Formula	Space group	Case	Method	Remark	Result
Sr₂Au₄ZnGe₃	P4̄m2	neutral missing Ge atom (VGe) (5-fold site), 30-atom cell, from the pure elements	PBEsol	-	energy of formation 1.31 eV
Ti2CF2	-	neutral C vacancy in a sheet, 45-atom cell	LDA	-	WF 5.24 eV
Be₂Ru	P6₃/mmc	(101̄0) slab, 7.5 Å film	MS-PBEl	-	WF 4.46 eV
LaFAt₂	R3m	-	PET-MAD-S 1.6+D3(BJ) (machine-learned potential)	-	arithmetic mean of the Voigt and Reuss shear moduli 14.50 GPa; VRH-averaged elastic modulus E 36.82 GPa; elastic tensor component C11 67.58 GPa; elastic tensor component C12 31.19 GPa; elastic tensor component C13 6.84 GPa; elastic tensor component C33 36.21 GPa
Y6AsBi5	C2/m	-	r2SCAN	-	avg. distance from Bi to its 6 NNs 3.147 Å
LuAlC	P2₁/m	-	PBEsol	-	atomic volume 15.0 Å³ per atom
MoSSe	Pmmn	sheet, 1 layer	r2SCAN+D3(BJ)-ATM	-	ionization energy 5.81 eV
MgCd₂Zn₂S₅	Imm2	(010) slab, 7.9 Å film	HSE06	-	ionization energy 6.68 eV
Ca₃Pt₄Si₂	C2/m	As dopant on a Si site (AsSi), 1 in 6	TM	doubtful: it includes the strain energy of another functional's geometry	ΔE_sub 0.19 eV
K₃Ta₂PbO₉	P3̄m1	neutral missing K atom (VK) (site 2 of 2), 30-atom cell, from the pure elements	r2SCAN+rVV10	-	energy of formation 5.53 eV
V₈N	P4₂/mnm	(100) slab, 8.6 Å film	r2SCAN+rVV10	-	WF 4.86 eV
Mg₄Pb₄S₇Se	C2/m	Be dopant on a Mg site (BeMg) (next to 5 S and 1 Se), 1 in 8	HSE06	-	computed widest gap in the density of states around E_F 1.270 eV; computed highest occupied to lowest unoccupied eigenvalue gap 1.270 eV
ZrTiPt₂Si₂	P4̄m2	neutral missing Si atom (VSi) (site 2 of 2), 48-atom cell, from the pure elements	PBEsol	-	energy of formation 4.15 eV
ordered Sc₀.₅Al₀.₅N	Cm	neutral missing Sc atom (VSc) (site 3 of 3), 36-atom cell	r2SCAN	-	average outward relaxation of the first-neighbor shell around the defect 0.110 Å; maximum host-atom displacement Δr_max 0.200 Å
HfTi₂N₄	Cmcm	-	PBEsol	-	DOS near E_F (about ±0.4 eV) 0.097 states/eV per atom
Ru₂CuAl₃	Pmma	(001) slab, 12.6 Å film	LDA	-	DOS near E_F (about ±0.2 eV) 0.625 states/eV per atom
orthorhombic perovskite SmScO₃	-	-	HLE16	-	magnetization M 1.00 μ_B/atom
Zr2N2O	I4/mmm	(100) surface, 12.0 Å film	r2SCAN+rVV10	-	surface energy per unit area 1.25 J m-2
La₂CoIr₃	R3̄m	-	r2SCAN+rVV10	doubtful: the cells may be in different spin or electronic states, so their differences needn't come from the stated change	enthalpy of mixing ΔH_mix from the Fd3̄m end members LaIr₂ and LaCo₂ -8.138 meV/atom
RhSbS	P213	(001) surface, 6.0 Å film	LDA	-	electron affinity 4.77 eV
Mg₂LaAu₄Zn	R3̄m	(112̄0) slab, 11.3 Å film	HSE06	-	computed electronic band gap 0.00 eV
La₆Rh₂CoAu	R3	neutral missing Rh atom (VRh) (next to 1 Au and 6 La), 30-atom cell, from the pure elements	MACE-MPA-0 (machine-learned potential)	-	energy of formation 1.81 eV
ZnSnBiSb	Cc	-	PET-OMAD-S (machine-learned potential)	-	enthalpy of formation 0.04 eV atom⁻¹
ordered Ta₀.₄Nb₀.₆Ru	P2/m	-	BEEF-vdW	-	DOS near E_F (about ±0.4 eV) 0.620 states/eV per atom
ZrSe₃	P2₁/m	Co dopant on a Se site (CoSe) (site 2 of 3), 1 in 24	rVV10	doubtful	ΔE_sub 1.22 eV
Hf₃TiS₄Se₄	-	2D slab	r2SCAN	-	ionization energy 6.05 eV
Cd3ZnS2Te2	Pmm2	neutral S vacancy (next to 4 Cd), 32-atom cell, from the pure elements	LDA	doubtful: it includes the strain energy of another functional's geometry	energy of formation 3.04 eV
Sc₂S₃	R3̄	neutral Sc self-interstitial (Scᵢ), 30-atom cell	HSE06	doubtful	net μ_spin per cell 0.500 μB; largest atomic spin magnetic moment 0.259 μB
CsAgSnCl₆	P312	-	LDA	doubtful	orientationally averaged effective hole mass (harmonic average) 4.777 m_0
Y₂IrNi₃Ga₄	P4̄m2	neutral missing Ga atom (VGa) (site 3 of 3), 30-atom cell	PBEsol	-	average outward relaxation of the first-neighbor shell around the defect -0.465 Å; maximum host-atom displacement Δr_max 0.906 Å
V₃Ga₂	-	thin (100)-oriented layer, about 10 Å thick	PBEsol	-	a 3.238 Å; lattice parameter b 6.518 Å; ⟨d_NN⟩ 2.485 Å; vertical distance between the top and bottom atoms 9.006 Å
TiHf₂TaSe₈	C2/m	Sb dopant on a Se site (SbSe) (next to 1 Hf and 2 Ta), 1 in 24	LDA	-	DOS near E_F (about ±0.4 eV) 0.371 states/eV per atom